## Al<sub>3</sub>BN<sub>4</sub> in Cm, p-type transport
HSE06 + SOC results
Seebeck coefficient S at T = 900 K and doping concentration 1e+18 cm⁻³: 784 uV/K
Seebeck coefficient S at T = 900 K and doping concentration 1e+19 cm⁻³: 586 uV/K
Seebeck coefficient S at T = 900 K and doping concentration 1e+20 cm⁻³: 390 uV/K
Seebeck coefficient S at T = 900 K and doping concentration 1e+21 cm⁻³: 211 uV/K

## Ca<sub>3</sub>MgO<sub>4</sub> in Cmmm, p-type transport
HSE06 + SOC results
Seebeck coefficient S at T = 600 K and doping concentration 1e+18 cm⁻³: 741 uV/K
Seebeck coefficient S at T = 600 K and doping concentration 1e+19 cm⁻³: 543 uV/K
Seebeck coefficient S at T = 600 K and doping concentration 1e+20 cm⁻³: 348 uV/K
Seebeck coefficient S at T = 600 K and doping concentration 1e+21 cm⁻³: 170 uV/K